DFT results

Calculations on Ba2YCrO6 (space group Fm-3m) with r2SCAN+U yield an electron DOS mass mde of 4.1 m0, an effective conduction band density of states (300 K) of 2.1e+20 cm^-3, a spacing of the two lowest conduction bands in the spin channel of the CBM of 0.00 eV, an energy offset to the CBM of the other spin channel of 0.92 eV, a valence-band hole effective mass of 5.1 m0 and a DOS effective mass m*_DOS (holes) of 9.2 m0.